## SiO adsorbed on the Al/Rh-terminated RhAl(110) surface
rev-vdW-DF2 results
shortest O-Al distance (adsorbate O, surface Al): 1.84 Å
shortest Si-Rh distance (adsorbate Si, surface Rh): 2.33 Å
shortest Si-Al distance (adsorbate Si, surface Al): 2.55 Å
length of the O–Si bond in the adsorbed state: 1.62 Å

## adsorbed methanol (MeOH) on the bare (10-10) facet of AlN, adsorbed as the whole molecule, 1.08 per square nanometre
r2SCAN+rVV10 results
remark: at best metastable, as a reacted form is lower in r2SCAN+rVV10
shortest adsorbate–surface O–Al distance: 1.90 Å
largest change in C–O bond distance upon adsorption: 0.033 Å
largest change in O–H bond distance upon adsorption: 0.013 Å
largest change in C–H bond distance upon adsorption: -0.007 Å

## OSiO adsorbate on Al3Ta(110), Al-terminated
rev-vdW-DF2 results
shortest O-Al distance (adsorbate O, surface Al): 1.83 Å
shortest Si-Ta distance (adsorbate Si, surface Ta): 2.52 Å
shortest Si-Al distance (adsorbate Si, surface Al): 2.57 Å
length of the O–Si bond in the adsorbed state: 1.63 Å

## acetic acid on the clean NiAl(110) surface, adsorbed as the whole molecule, 1.08 per square nanometre
rev-vdW-DF2 results
remark: at best metastable, as a reacted form is lower in r2SCAN+rVV10
shortest adsorbate–surface O–Al distance: 1.95 Å

## OH adsorbed on Al-terminated RuAl(100) precovered with 20.5 O per nm², 1.07 nm² cell
rev-vdW-DF2 results
remark: the surface itself rearranges; the layer rearranges into a higher form than its reference, and a lower one may exist; an adsorbed state may be short-lived; the layer has a lower arrangement that the search missed; may include a further rebuilding of the surface
shortest O-Al distance (adsorbate O, surface Al): 1.78 Å
length of the O–H bond in the adsorbed state: 1.07 Å

## 2,2,6,6-tetramethyl-3,5-heptanedione (enol) adsorbed on amorphous Al2O3 with 7.2 OH per nm², adsorbed as the whole molecule, 0.45 per square nanometre
r2SCAN+rVV10 results
remark: one small patch, and a learned potential made the glass; the surface is metastable, as it has a lower form
shortest adsorbate–surface O–Al distance: 1.89 Å
r_min(H···O), hydrogen bond O–H···O with adsorbate as H donor: 1.74 Å
largest change in O–H bond distance upon adsorption: -0.033 Å
largest change in carbon-carbon bond length on adsorption: -0.014 Å
largest change in C–O bond distance upon adsorption: 0.011 Å

## OSiO adsorbed on Al/Ir-terminated IrAl(110)
rev-vdW-DF2 results
shortest O-Al distance (adsorbate O, surface Al): 1.83 Å
shortest Si-Ir distance (adsorbate Si, surface Ir): 2.38 Å
shortest Si-Al distance (adsorbate Si, surface Al): 2.59 Å
length of the O–Si bond in the adsorbed state: 1.62 Å